Computed values

compound  system  theory  remark  result
amorphous HfO2 with 6.7 OH per nm²  reaction O-H* + Hf(MeCp)2Me2 → O-Hf(MeCp)Me2* + MeCpH (Hf(MeCp)2Me2 = dimethylbis(methylcyclopentadienyl)hafnium) at a full inhibitor layer of (dimethylamino)trimethylsilane (bound by SiMe3(NMe2) + H* → SiC3H9* + C2H7N; 2.5 per nm²), 1.19 nm² cell  optB88-vdW//r2SCAN+rVV10  not checked against measurements; from a constrained structure, not a true saddle; one patch of a glass that a learned potential made  E_TS relative to the separated reactants 2.78 eV; barrier height measured from the adsorbed state 3.80 eV; change in transition-state energy due to the inhibitor (inhibited − uninhibited, most favorable site on each) 2.99 eV
clean W(110) surface  reaction HfCl4 → HfCl3* + Cl* at a full inhibitor layer of CF3COOH (bound by CF3COOH → C2OF3* + O* + ½ H2; 3.4 per nm²), 1.48 nm² cell  rev-vdW-DF2//r2SCAN+rVV10  not checked against measurements; from a constrained structure, not a true saddle  E_TS relative to the separated reactants -0.89 eV; barrier height measured from the adsorbed state 0.03 eV; change in transition-state energy due to the inhibitor (inhibited − uninhibited, most favorable site on each) 1.73 eV
amorphous Si3N4 surface with 4.3 NH2 nm⁻² and 4.3 NH nm⁻²  reaction N-H* + MoCl5 → N-MoCl4* + HCl at a full inhibitor layer of pivalic acid (bound by tBuCOOH + NH2* → C5H9O2* + NH3; 3.4 per nm²), 1.16 nm² cell  optB88-vdW//r2SCAN+rVV10  not checked against measurements; from a constrained structure, not a true saddle; its edge-sharing tetrahedra may be unusually reactive; one patch of a glass that a learned potential made; the slab has a lower form  E_TS relative to the separated reactants 5.06 eV; barrier height measured from the adsorbed state 5.75 eV; change in transition-state energy due to the inhibitor (inhibited − uninhibited, most favorable site on each) 6.08 eV
amorphous SiO2 network  reaction Si-O + H2S → Si-SH + H-O of one molecule with one Si-O bond, at one 1.61 Å bond picked as typical, with the attacked Si bonded to 4 O, and the leaving O to 2 Si at an angle of 158° to the bond  r2SCAN on r2SCAN+rVV10 geometries  barely checked against measurements; a learned potential made the glass; probably about 0.2 eV too low, to judge by coupled cluster on molecules  reaction barrier measured from the free molecule and the empty glass 2.35 eV; transition-state energy above the molecule's lowest state beside the bond 2.42 eV
clean Mo(110) surface  reaction Ru(tmm)(CO)3 → Ru(tmm)(CO)2* + CO* (Ru(tmm)(CO)3 = tricarbonyl(trimethylenemethane)ruthenium) at a full inhibitor layer of acetylacetone (enol) (bound by Hacac → C5H7O2* + ½ H2; 3.3 per nm²), less one molecule per cell,, 1.54 nm² cell  optB88-vdW//r2SCAN+rVV10  not checked against measurements; the top may be a constrained point on the way into the layer  E_TS relative to the separated reactants 0.32 eV; change in transition-state energy due to the inhibitor (inhibited − uninhibited, most favorable site on each) 4.81 eV
a-TiO2 with an OH site density of 4.1 sites/nm²  reaction [C4H12NSi]* + Ru(tmm)(CO)3 → [C4H12NSi]Ru(tmm)(CO)2* + CO (Ru(tmm)(CO)3 = tricarbonyl(trimethylenemethane)ruthenium) at a full inhibitor layer of bis(dimethylamino)dimethylsilane (bound by SiMe2(NMe2)2 + H* → SiC4H12N* + C2H7N; 2.0 per nm²), 1.46 nm² cell  HSE06-D3(BJ)//r2SCAN+rVV10  not checked against measurements; an unconfirmed saddle; one patch of a glass that a learned potential made  E_TS relative to the separated reactants 1.33 eV; barrier height measured from the adsorbed state 2.00 eV
clean Ru(0001) surface  reaction [CH3O3S]* + Hf(NMe2)4 → NMe2* + [CH3O3S]Hf(NMe2)3* (Hf(NMe2)4 = tetrakis(dimethylamido)hafnium) at a full inhibitor layer of methanesulfonic acid (bound by MeSO3H → CH3SO3* + ½ H2; 5.7 per nm²), less one molecule per cell,, 1.57 nm² cell  rev-vdW-DF2//r2SCAN+rVV10  not checked against measurements  E_TS relative to the separated reactants 1.14 eV; barrier height measured from the adsorbed state 2.27 eV
borophosphosilicate glass (BPSG) with 3 B and 2 P atoms per 14 Si atoms (Si28B6P4O75 cell)  reaction P=O + HF → P(F)-OH of one molecule with one P=O bond, lowest found in a search over such bonds  rev-vdW-DF2 on r2SCAN+rVV10 geometries  barely checked against measurements; the glass is a bond-switching model; probably about 0.2 eV too low, to judge by coupled cluster on molecules  reaction barrier measured from the free molecule and the empty glass 0.14 eV